{"formula": "AlBa2Pt2", "sg": "R-3m", "case": "(10-10) face, film 7.5 angstroms in thickness", "xc": "SCAN+rVV10", "work function φ [eV]": 2.9}
{"formula": "GeSc", "sg": "Pnma", "case": "(001) face, film 10.8 angstroms in thickness", "xc": "MVS", "work function φ [eV]": 3.9}
{"formula": "Ir4NiY5", "sg": "P4/mmm", "case": "(110) face, film 9.4 angstroms in thickness", "xc": "HSE06 hybrid DFT", "work function φ [eV]": 3.5}
{"formula": "FeNiTe", "case": "Mn incorporated on the Fe sublattice in a sheet, site fraction 1/8", "xc": "HSE06 hybrid DFT", "remark": "doubtful: the cells may differ in a second way, such as a distortion that only some of them made, so their differences needn't come from the stated change", "work function φ [eV]": 4.6}
{"formula": "Au2BaGaGe", "sg": "P4/nmm", "case": "(100) face, film 6.9 angstroms in thickness", "xc": "HSE06 hybrid DFT", "work function φ [eV]": 3.4}
{"formula": "NiSSe", "sg": "R-3m", "case": "sheet, 1L nanosheet", "xc": "r²SCAN+D3(BJ)", "work function φ [eV]": 5.1}
{"formula": "AlCo2W", "sg": "P4/mmm", "case": "(110) face, film 9.6 angstroms in thickness", "xc": "r²SCAN+rVV10", "work function φ [eV]": 4.8}
{"formula": "ordered HfTa0.5Nb0.5O4", "sg": "Cmm2", "case": "(010) face, film 10.2 angstroms in thickness", "xc": "HSE06 hybrid DFT", "remark": "doubtful: a label or description may not fit the structure that was computed", "work function φ [eV]": 3.4}
{"formula": "TiPtSi2", "sg": "Pmn21", "case": "(010) surface, 11.1 Å film", "xc": "r2SCAN meta-GGA", "work function φ [eV]": 4.0}
{"formula": "Pt3Si", "sg": "Pnma", "case": "(001) face, film 5.5 angstroms in thickness", "xc": "GGA-PBEsol", "work function φ [eV]": 5.3}
{"formula": "C12Li", "sg": "P6/mmm", "case": "sheet, 1L nanosheet", "xc": "rev-vdW-DF2", "work function φ [eV]": 3.5}
{"formula": "FeCoPtNi", "sg": "I-4m2", "case": "(100) surface, 7.3 Å film", "xc": "r²SCAN+rVV10", "work function φ [eV]": 4.7}
{"formula": "MoSi2-type AlAu2", "case": "(101) face, film 6.2 angstroms in thickness", "xc": "vdW-DF", "work function φ [eV]": 4.4}
{"formula": "IrNb2Pd", "case": "(110) film, ~8 Å thick, outermost Nb replaced by V", "xc": "vdW-DF2", "work function φ [eV]": 4.2}
{"formula": "AgRhSr4", "sg": "C2/c", "case": "(001) face, film 11.5 angstroms in thickness", "xc": "GGA-PBEsol", "work function φ [eV]": 2.5}
{"formula": "La2IrGe", "case": "(100) film, about 11 Å thick (on the ordered crystal's own axes), with Sc for the outermost La", "xc": "GGA-PBEsol", "work function φ [eV]": 3.4}
{"formula": "Ag8In2Mg", "sg": "C2/m", "case": "(100) face, film 21.5 angstroms in thickness", "xc": "vdW-DF-C09", "work function φ [eV]": 4.1}
{"formula": "CuNi3Sn3", "sg": "Cm", "case": "(010) face, film 8.1 angstroms in thickness", "xc": "r²SCAN+rVV10", "work function φ [eV]": 4.6}
{"formula": "CLa5S4", "case": "(110) film, ~13 Å thick ({210} of the parent cubic lattice), outermost La replaced by Ce", "xc": "GGA-PBEsol", "work function φ [eV]": 2.6}
{"formula": "ordered Sc2AgIn0.5Al0.5", "sg": "R-3m", "case": "(10-10) face, film 5.6 angstroms in thickness", "xc": "GGA-PBEsol", "work function φ [eV]": 3.7}
{"formula": "NbRuTa2", "sg": "Fm-3m", "case": "(110) face, film 9.0 angstroms in thickness", "xc": "HSE06 hybrid DFT", "work function φ [eV]": 4.6}
{"formula": "Ti4RhAg", "case": "(110) film, about 8 Å thick, with Ir for the outermost Rh", "xc": "HSE06 hybrid DFT", "remark": "doubtful", "work function φ [eV]": 4.0}
{"formula": "Pb2Pt", "sg": "I4/mcm", "case": "(100) face, film 10.5 angstroms in thickness", "xc": "GGA-PBEsol", "work function φ [eV]": 3.8}
{"formula": "AlInSc", "sg": "P-6m2", "case": "(11-20) face, film 13.9 angstroms in thickness", "xc": "N12-SX", "work function φ [eV]": 4.1}
{"formula": "Al2CaZn4", "sg": "I4/mmm", "case": "(101) face, film 8.2 angstroms in thickness", "xc": "HSE06 hybrid DFT", "work function φ [eV]": 4.4}
{"formula": "Co2InY", "sg": "Pmma", "case": "(001) face, film 14.1 angstroms in thickness", "xc": "HSE06 hybrid DFT", "remark": "doubtful", "work function φ [eV]": 4.3}
{"formula": "CNbV", "sg": "C2/m", "case": "(010) face, film 9.0 angstroms in thickness", "xc": "HSE06 hybrid DFT", "work function φ [eV]": 3.3}
{"formula": "LaAg2Zn2", "case": "(100) film, about 8 Å thick (on the ordered crystal's own axes), with Au for the outermost Ag", "xc": "r2SCAN meta-GGA", "work function φ [eV]": 3.6}
{"formula": "NbS5TeW2", "case": "sheet", "xc": "HSE06 hybrid DFT", "remark": "doubtful", "work function φ [eV]": 5.4}
{"formula": "HfIn2", "sg": "Cmmm", "case": "(010) face, film 13.5 angstroms in thickness", "xc": "rMS-RPBEl", "work function φ [eV]": 3.7}
{"formula": "Ta5W2", "sg": "R-3m", "case": "(0001) face, film 13.0 angstroms in thickness", "xc": "BEEF-vdW", "work function φ [eV]": 4.0}
{"formula": "Al3GaLa", "sg": "I4mm", "case": "(100) face, film 8.5 angstroms in thickness", "xc": "r²SCAN+rVV10+SOC", "work function φ [eV]": 3.9}